Computed values

formula & symmetry & case & theory & remark & result \\
\hline
RuCo2Ni3Al6 & Pmm2 & neutral V_Ni (next to 8 Al, 2 Co, 3 Ni and 1 Ru), cell size N_atoms = 24 & vdW-DF2 & doubtful & M_tot per cell 0.015 Bohr magnetons; maximum local spin moment 0.021 Bohr magnetons \\
ScTi2Fe3(110) slab & P4/mmm & slab thickness = 12.5 Å & PBEsol & - & work function φ 4.32 eV \\
Ba2Pt3Ga & Pmm2 & - & r2SCAN & - & electronic DOS in a window of about ±0.4 eV centered on the Fermi energy 0.480 states/eV per atom \\
SrScSb & P4/nmm & neutral Sc-on-Sb antisite, 24-atom cell & r2SCAN & - & avg. 1NN radial relaxation around the defect (+ outward, − inward) 0.057 Å; largest host-atom relaxation distance 0.114 Å \\
Y2InN(001) slab & Cmcm & slab thickness = 4.8 Å & HSE06 & - & electronic DOS in a window of about ±0.2 eV centered on the Fermi energy 0.371 states/eV per atom \\
InBi & P-6m2 & (11-20) surface, 12.0 Å film & HSE06 & doubtful & work function φ 3.83 eV \\
InGa3Se4Te2 & Cm & neutral F_i, 30 atoms per supercell, pure elements as reference & WC & doubtful: it includes the strain energy of another functional's geometry & formation enthalpy -2.12 eV \\
Cd2Hg2ZnS5(010) slab & Cm & slab thickness = 8.1 Å & HSE12s & - & theoretical bandgap 2.31 eV \\